Within r2SCAN with HSE06 band edges, Al on Ti's site in TiSn7O16 (space group Immm) (remark: further charges may be stable) is found to have an acceptor level (0/−) above Ev of 0.94 eV and an acceptor level (0/−) below Ec of 2.45 eV.

Co on Li's site in Li8Nb2O9 (space group P-1) (site 2i at 0.29 0.63 0.05) was studied in HSE06 (remark: further charges may be stable), where its triple donor level (3+/2+) above Ev equals 0.78 eV, its triple donor level (3+/2+) below Ec equals 4.16 eV, its double donor level (2+/+) above Ev equals 1.85 eV, its double donor level (2+/+) below Ec equals 3.09 eV, its donor level (+/0) above Ev equals 4.01 eV and its donor level (+/0) below Ec equals 0.93 eV.

Within r2SCAN with HSE06 band edges, a vacancy on the O sublattice (V_O) in cubic SrTiO3 (remark: further charges may be stable; The perfect crystal gains by a distortion that a defect or a carrier set off in another calculation, so it is probably unstable at 0 K, and these numbers are for the undistorted form) is found to have a double donor level (2+/+) above Ev of 3.33 eV, a double donor level (2+/+) below Ec of 0.00 eV, a donor level (+/0) above Ev of 3.34 eV and a donor level (+/0) below Ec of 0.00 eV.

An O self-interstitial (O_i) in Ruddlesden-Popper Sr2SnO4 (space group No. 139) was studied in HSE06, where its donor level (+/0) above Ev equals 0.65 eV, its donor level (+/0) below Ec equals 3.85 eV, its transition level (0/2−) above Ev equals 2.58 eV and its transition level (0/2−) below Ec equals 1.93 eV.

An O self-interstitial (O_i) in Ba3(VO)2(PO4)4 (space group No. 2) was studied in DD-RSH-CAM, where its double donor level (2+/+) above Ev equals 1.36 eV, its double donor level (2+/+) below Ec equals 3.95 eV, its donor level (+/0) above Ev equals 2.80 eV, its donor level (+/0) below Ec equals 2.51 eV, its transition level (0/2−) above Ev equals 3.74 eV and its transition level (0/2−) below Ec equals 1.57 eV.

Substitutional La on the Sr site (La_Sr) in SrNH (space group No. 62) was studied in HSE06, where its donor level (+/0) above Ev equals 3.17 eV and its donor level (+/0) below Ec equals 0.00 eV.

Within HSE06, F on O's site in wolframite-type InVO4 (space group P2/c) (site 4g at 0.29 0.4 0.04) (remark: further charges may be stable) is found to have a donor level (+/0) above Ev of 2.10 eV and a donor level (+/0) below Ec of 0.94 eV.

Within HSE06, the Sn-W pair (Sn_In–W_In) in InGaZnO4 (space group No. 10) (compositionally ordered alloy) is found to have a triple donor level (3+/2+) above Ev of 2.27 eV and a triple donor level (3+/2+) below Ec of 0.71 eV.

Within HSE06, N on the Al site (N_Al) in ordered In0.5Al0.5N (space group No. 33) is found to have a double donor level (2+/+) above Ev of 0.97 eV, a double donor level (2+/+) below Ec of 1.81 eV, a donor level (+/0) above Ev of 2.52 eV and a donor level (+/0) below Ec of 0.26 eV.

The Ca-Mg pair (Ca_Zr–Mg_Zr) in m-ZrO2 was studied in PBE0 (remark: the host may rearrange around Ca_Zr–Mg_Zr(-2)), where its transition level (2−/4−) above Ev equals 2.41 eV.

Within r2SCAN with HSE06 band edges, substitutional B on the Ge site (B_Ge) in ordered CaMgGe0.5Si0.5 (space group No. 99) is found to have an acceptor level (0/−) above Ev of 0.01 eV and an acceptor level (0/−) below Ec of 0.48 eV.

Within r2SCAN+rVV10 with HSE06 band edges, a vacancy on the Se sublattice (V_Se) in BaAgScTe2Se (space group No. 63) (remark: further charges may be stable; By its imaginary polar vibration the perfect crystal would distort at 0 K, and these numbers are for the undistorted form) is found to have a double donor level (2+/+) above Ev of 0.25 eV, a double donor level (2+/+) below Ec of 0.99 eV, a donor level (+/0) above Ev of 0.26 eV and a donor level (+/0) below Ec of 0.98 eV.

Substitutional C on the O site (C_O) in Li2Pt(IO3)6 (space group No. 143) (Wyckoff position 3d (0.53, 0.39, 0.32)) was studied in HSE06, where its transition level (2+/0) above Ev equals 1.60 eV, its transition level (2+/0) below Ec equals 1.93 eV, its acceptor level (0/−) above Ev equals 2.92 eV, its acceptor level (0/−) below Ec equals 0.61 eV, its double acceptor level (−/2−) above Ev equals 3.16 eV and its double acceptor level (−/2−) below Ec equals 0.38 eV.

N on O's site next to Si on Ge's site in alpha-quartz GeO2 (space group P3121) was studied in PBE0 (remark: the host may rearrange around N_O–Si_Ge(+2)), where its double donor level (2+/+) above Ev equals 1.49 eV.

Within HSE06, the C-O pair (C_N–O_N) in β-Si3N4 (space group No. 176) is found to have a double donor level (2+/+) above Ev of 0.66 eV, a double donor level (2+/+) below Ec of 5.11 eV, a donor level (+/0) above Ev of 1.21 eV and a donor level (+/0) below Ec of 4.56 eV.

Within r2SCAN with HSE06 band edges, interstitial Al in Bi2Al4O9 (space group Pbam) (remark: further charges may be stable) is found to have a triple donor level (3+/2+) above Ev of 2.74 eV, a triple donor level (3+/2+) below Ec of 1.36 eV, a double donor level (2+/+) above Ev of 2.85 eV and a double donor level (2+/+) below Ec of 1.25 eV.